According to DFT-r2SCAN, CaRhAuSi2 (I-4m2) has a nearest neighbours (Si–Si) of 2.39 Å, a nearest neighbours (Au–Si) of 2.47 Å, a nearest neighbours (Rh–Si) of 2.47 Å and a nearest neighbours (Ca–Si) of 3.19 Å.
According to r2SCAN+rVV10, Cs2Hg2ThI6 (C2/m) has a quadrupole coupling size (Th) of 704 MHz and a highest NQR line (Th) of 195 MHz.
According to DFT-r2SCAN, TiMnCu4Al2 (P4/mmm) has an interband ε2 (0.5 eV) of 36, an interband ε2 (0.75 eV) of 25, an interband ε2 (1 eV) of 23, an interband ε2 (1.25 eV) of 25, an interband ε2 (1.5 eV) of 22 and an interband ε2 (2 eV) of 16.
According to DFT-r2SCAN, Rb2CeUN4 (P2/m) has an electron mass (along b) of 4.0 m_e, an electron mass (at 12° from the normal to the ab plane) of 4.1 m_e and an electron mass (at 12° from a) of 5.0 m_e.
According to DFT-r2SCAN, Ca3LaS4 (Cmmm) has a permittivity at 633 nm (ε1) of 2.2 and a permittivity at 633 nm (ε2) of 1.0.
According to r2SCAN+rVV10, Pu3Sb (Pm-3m) has a mean Bader basin volume (Pu) of 24.6 Å³ and a mean Bader basin volume (Sb) of 32.1 Å³.
At the DFT-r2SCAN level, Ni2Pd (I4/mmm) shows a mean interband ε2 from 800 to 2500 nm of 47.
At the DFT-r2SCAN level, La2RhPd3Ge4 (P-4m2) shows a reflectance (450 nm) of 43 %, a reflectance (550 nm) of 48 %, a reflectance (633 nm) of 53 % and a reflectance (650 nm) of 55 %.
According to DFT-r2SCAN, YRuSi2 (Pnma) has a resistivity times mean free path along worst axis of 47.2 ×10⁻¹⁶ Ω m².
According to DFT-r2SCAN, La2AgC2 (C2/c) has an absorption of a small sphere in water (400 to 700 nm) of 28 μm²/μm³ and an absorption of a small sphere in water (700 to 1350 nm) of 6.9 μm²/μm³.
At the DFT-r2SCAN level, Hf2Ti3Rh (R-3m) (remark: metallic, and in good metals electrons carry most of the heat) shows an electronic thermal conductivity by Wiedemann Franz at 300 K (PBEsol) of 10 W/(m K), a bulk over shear modulus of 2.63, a longitudinal sound speed of 4.71 km/s, a transverse sound speed of 2.37 km/s, a mean sound speed of 2.65 km/s, a Debye temperature of 302 K and a minimum lattice thermal conductivity of 0.77 W/(m K).
According to DFT-r2SCAN, BaCa6Mg6 (Immm) has a unscreened plasma energy of free electrons of 3.48 eV, a least unscreened plasma energy over polarisations of 3.21 eV, a lowest plasmon of 9.16 eV, a plasmonic quality −ε1/ε2 at 633 nm of 1.9, a sunlight absorbed by an opaque piece of 23 % and a daylight through a 10 nm film of 55 %.